Computed values

1. HgIn2Te2 (mercury indium telluride) (space group P2_1/m), (001)-oriented surface, Te termination above In: r²SCAN+rVV10 tensile surface stress τ averaged over in-plane directions 0.4 N/m
2. (013) DySI surface (space group Pmmn), I termination above S and Dy: r²SCAN+rVV10 (remark: 4f levels left out) tensile surface stress τ averaged over in-plane directions 0.0 N/m
3. (110) C12H8N4S4Zn surface (space group C2/c), H termination above S (out of CS), S, C (out of CS), S and C: r²SCAN+rVV10 tensile surface stress τ averaged over in-plane directions 0.1 N/m
4. Gd2Re3B6 (gadolinium rhenium boride) (space group C2/c), (001)-oriented surface, half a layer of Re termination above Gd: DFT-r2SCAN tensile surface stress τ averaged over in-plane directions 1.6 N/m
5. (210) NiSbS surface (space group P2_13), 2 S termination above Ni: DFT-r2SCAN tensile surface stress τ averaged over in-plane directions 0.8 N/m
6. AgCoTe4 (silver cobalt telluride) (space group C2/m), (001)-oriented surface, half a layer of Ag termination above Te: r²SCAN+rVV10 tensile surface stress τ averaged over in-plane directions 0.3 N/m
7. Cu2PtO5 (copper platinum oxide) (space group C2/c), (100)-oriented surface, O termination above Cu: DFT-r2SCAN tensile surface stress τ averaged over in-plane directions 2.7 N/m
8. Nb4V2Si5 (niobium vanadium silicide) (space group Ibam), (011)-oriented surface, NbVSi termination above Nb: DFT-r2SCAN tensile surface stress τ averaged over in-plane directions 2.4 N/m
9. AgPdF6 (silver palladium fluoride) (space group P-1), (100)-oriented surface, F termination above 2 F: DFT-r2SCAN tensile surface stress τ averaged over in-plane directions 0.5 N/m
10. SmTl intermetallic (space group Pm-3m), (111)-oriented surface, half a layer of Tl termination above Sm: DFT-r2SCAN tensile surface stress τ averaged over in-plane directions 1.3 N/m
11. Bi6NbO12 (bismuth niobium oxide) (space group R-3), (21-34)-oriented surface, 4 O termination above Bi6NbO4: DFT-r2SCAN tensile surface stress τ averaged over in-plane directions -0.5 N/m
12. Ti5CuSb3 (space group P63/mcm), (0001) surface, ending in half a plane of Ti2Cu over Ti3Sb3: DFT-r2SCAN tensile surface stress τ averaged over in-plane directions 1.9 N/m
13. Ce3Tl5 intermetallic (space group Cmcm), (111)-oriented surface, Tl termination above Tl and Ce: DFT-r2SCAN tensile surface stress τ averaged over in-plane directions 0.8 N/m
14. ZrNb3O6 (zirconium niobium oxide) (space group R-3), (10-11)-oriented surface, O termination above O and ZrNb: DFT-r2SCAN tensile surface stress τ averaged over in-plane directions -0.3 N/m
15. RbEr2Cu3S5 (rubidium erbium copper sulfide) (space group Cmcm), (130)-oriented surface, Cu termination above Rb: DFT-r2SCAN (remark: 4f levels left out) tensile surface stress τ averaged over in-plane directions 0.4 N/m
16. (13-1) Ag2Cr2GeS6 surface (space group C2/m), 3 S termination above Ag2Cr2Ge: DFT-r2SCAN tensile surface stress τ averaged over in-plane directions 0.5 N/m